1. (11-20) Pb2SnSe3 surface in P-3m1, 4.3 Å film: DFT (PBEsol) electron affinity 3.37 eV
2. SnZrS2Se2 in P3m1, neutral Sn antisite on the Se site (next to 3 Sn), 24-atom cell, from the pure elements: r2SCAN+D3(BJ) defect formation energy 2.00 eV
3. C14 HfAl2 in P63/mmc, Sc-on-Hf substitution, 1 in 12: vdW-DF-cx density of states within about 0.4 eV of the Fermi level 0.384 states/eV per atom
4. (001) CsI surface in Fm-3m, 15.3 Å film: DFT (r2SCAN) ionization energy 5.71 eV; vs expt.: CsI (Pm-3m): ionisation energy = 6.4 eV (photoemission threshold)
5. ZrTeSe, sheet: hybrid DFT (HSE06) (remark: doubtful: the step to a band edge, which was taken from another method's bands, may not hold here) calculated band gap 0.00 eV
6. ordered Al0.5In0.5P in P-4m2: CHGNet 0.3.0 (machine-learned potential) volume 23.0 Å³/atom
7. BiSbSe2Te in R3m, two-dimensional (2D) nanosheet, 2 layers: DFT (PBE) electron affinity 4.73 eV
8. (11-20) Ga2NAs surface in R3m, 7.3 Å film: MACE-MPA-0 (machine-learned potential) surface energy 0.31 J/m2